Calculated properties

crystal	theory	remark	activation barrier relative to the adsorbed reactant [eV]
H–Si bond scission of SiH* to H* + Si* over Mo(111)	optB88-vdW//rev-vdW-DF2	the same calculation in rev-vdW-DF2 missed its lab check	0.16